First-principles data

[DFT (PBEsol)] hexagonal Sr2Cu3Al6 (P-62m, no. 189): bulk modulus = 66 GPa
[MACE-MPA-0 (machine-learned potential)] hexagonal Zr6VGa2 (P-62m, no. 189): bulk modulus = 90 GPa
[PET-OMat-S (machine-learned potential)] tetragonal Hf2NiAg3 (P4mm, no. 99): bulk modulus = 127 GPa
[DFT (PBEsol)] orthorhombic Rb3Li2I5 (Immm, no. 71): bulk modulus = 14 GPa
[DFT (PBEsol)] MnFe2Co (P-6m2): bulk modulus = 231 GPa
[DFT (PBEsol)] tetragonal Mg6AuGa (I4/mmm, no. 139): bulk modulus = 48 GPa
[DFT (PBEsol)] tetragonal Mg9InGa2 (P4/mmm, no. 123): bulk modulus = 44 GPa
[DFT (PBEsol)] Pd3NiZn2 (Cmmm): bulk modulus = 180 GPa
[PET-OMAD-S (machine-learned potential)] tetragonal BaInP (P4/nmm, no. 129): bulk modulus = 32 GPa
[DFT (PBEsol)] K2TiF5 (Immm): bulk modulus = 40 GPa
[MACE-MPA-0 (machine-learned potential)] hexagonal Zn3S2Te (P63mc, no. 186): bulk modulus = 53 GPa
[MACE-MPA-0 (machine-learned potential)] Al6SO2Se6 (Imm2): bulk modulus = 31 GPa
[r2SCAN meta-GGA] tetragonal Sc2AlN3 (I4/mmm, no. 139): bulk modulus = 219 GPa
[DFT (PBEsol)] orthorhombic Sr2Ba3CaN2Sb2 (Fmmm, no. 69): bulk modulus = 47 GPa
[PET-OMat-S (machine-learned potential)] tetragonal Ir12CoNi2 (I4/m, no. 87): bulk modulus = 299 GPa
[PET-OMAD-S (machine-learned potential)] tetragonal IrAu8 (I4/mmm, no. 139): bulk modulus = 181 GPa
[EAM (force field)] tetragonal CoAgAl2 (I-4m2, no. 119) (remark: doubtful: it relaxed to a cell whose proportions differ from the given one's by over 8%): bulk modulus = 128 GPa
[DFT (PBEsol)] orthorhombic YLu2Sc3Pd6 (Immm, no. 71): bulk modulus = 115 GPa
[PET-OMat-S (machine-learned potential)] triclinic In4AlBP4As2 (P1, no. 1): bulk modulus = 66 GPa
[PET-OMat-S (machine-learned potential)] monoclinic MoPAs (C2/m, no. 12): bulk modulus = 147 GPa
[DFT (PBEsol)] hexagonal Co3Ag (P-6m2, no. 187): bulk modulus = 191 GPa
[r2SCAN meta-GGA] orthorhombic TaNb3Pd8 (Immm, no. 71): bulk modulus = 212 GPa
[DFT (PBEsol)] monoclinic Sc8RuCu2 (C2/m, no. 12): bulk modulus = 81 GPa
[MACE-MPA-0 (machine-learned potential)] orthorhombic Ti2NbSi6 (C222, no. 21): bulk modulus = 191 GPa
[PET-OMat-S (machine-learned potential)] Ca6SbP5 (P31m): bulk modulus = 48 GPa
[PET-OMat-S (machine-learned potential)] monoclinic La3NPBi (P21/m, no. 11): bulk modulus = 43 GPa
[DFT (PBEsol)] Rb2TeAt6 (I4/m): bulk modulus = 14 GPa
[PET-OMat-S (machine-learned potential)] orthorhombic Hf2TiCu3Ga3 (Amm2, no. 38): bulk modulus = 123 GPa
[MACE-MPA-0 (machine-learned potential)] monoclinic HfZr5C4 (C2/m, no. 12): bulk modulus = 170 GPa
[r2SCAN meta-GGA] monoclinic TaNbCr2Mo8 (C2/m, no. 12): bulk modulus = 252 GPa
[DFT (PBEsol)] tetragonal MnCo5 (P4/mmm, no. 123) (remark: doubtful): bulk modulus = 239 GPa
[SevenNet-l3i5 (machine-learned potential)] cubic Ag3VSe4 (P-43m, no. 215): bulk modulus = 17 GPa